Computed values

crystal, system, theory, remark, quadrupole coupling C_Q of ¹¹⁵In [MHz]
a-InGaZnO₄ cooled at a rate of 3 × 10¹² K/s, "In atom (bonded to 5 O; to 6 O without the defect; 1.89 Å from the defect) at an O vacancy (charge 0; the missing O was bonded to 2 In and 1 Zn; nearest metals Zn at 1.6 Å, In at 1.9 Å, In at 1.9 Å, Ga at 3.3 Å and Zn at 3.6 Å)", HSE06 on r2SCAN geometries, "such values missed their lab check, which had only other elements; a learned potential made the glass", 145